SevenNet-0 (machine-learned potential) run on cubic MnPtCoAl (F-43m) finished: volume = 13 Å³ per atom
r²SCAN run on tetragonal Hf3Ge2 (P4/mbm), at 10 GPa finished: volume = 18 Å³ per atom